formula  symmetry  system  method  remark  result
Zr₂CdC  No. 63  -  PET-OMat-S (machine-learned potential)  -  formation energy per atom -0.61 eV atom⁻¹
ScSeF  No. 129  -  DFT (PBEsol)  -  formation energy per atom -2.63 eV atom⁻¹
Sc6AsPS4  Pmmm  1 + 1 superlattice  DFT-LDA  -  density of electronic states g(E) within roughly 0.4 eV on either side of the Fermi level 0.451 states/eV per atom
Ti₆SnPb  No. 200  1/1 superlattice  HSE06 hybrid DFT  -  density of electronic states g(E) within roughly 0.4 eV on either side of the Fermi level 1.183 states/eV per atom
Mg₄ZnSiAl₄  No. 47  1/1 superlattice  MS0  -  formation energy per atom 0.06 eV atom⁻¹
TiCrMn  No. 107  -  optB86b-vdW  -  formation energy per atom -0.17 eV atom⁻¹
MgZnC  P4/nmm  3 + 3 superlattice  HSE06 hybrid DFT  -  formation energy per atom 0.44 eV atom⁻¹
YLuGe₂  No. 51  1/1 superlattice  N12  -  density of electronic states g(E) within roughly 0.4 eV on either side of the Fermi level 0.466 states/eV per atom
Ti2PdIrSiGe  P21  2 + 2 superlattice  HSE06 hybrid DFT  -  volume 14.8 Å3/atom
ordered SnPbS₀.₅Se₀.₅Te  No. 160  2/2 superlattice  r2SCAN meta-GGA  -  me* 0.17 m₀
Sb₃TeS  No. 10  1/1 superlattice  HSE06 hybrid DFT  doubtful: it includes the strain energy of another functional's geometry  formation energy per atom -0.02 eV atom⁻¹
ordered K₀.₅Na₀.₅InAs  No. 11  2/2 superlattice  DFT (PBEsol)  -  me* 0.11 m₀
Fe₂MnPt₂Ni  No. 99  -  PBEsol+DMFT  not the ground state  largest paramagnetic-state d-shell local moment at long times 3.573 μ_B; highest instantaneous on-site magnetic moment of the d electrons 3.729 μ_B
BaSrMg2P2H2  P3m1  2 + 2 superlattice  HSE06 hybrid DFT  -  ρ 3.502 g/cm^3; average nearest-neighbor distance 2.245 Å; unit cell dimension a 4.353 Å; length of lattice vector c 19.51 Å; mean separation ⟨d⟩ between barium and its 3 closest neighbors 2.551 Å; mean separation ⟨d⟩ between strontium and its 3 closest neighbors 2.529 Å
KBrF  I4/mmm  -  PET-MAD-S 1.6+D3(BJ) (machine-learned potential)  -  formation energy per atom -2.12 eV atom⁻¹
ordered HfSnSSe₂.₅Te₀.₅  No. 156  4/4 superlattice  r2SCAN+D3(BJ)  -  density of electronic states g(E) within roughly 0.4 eV on either side of the Fermi level 0.133 states/eV per atom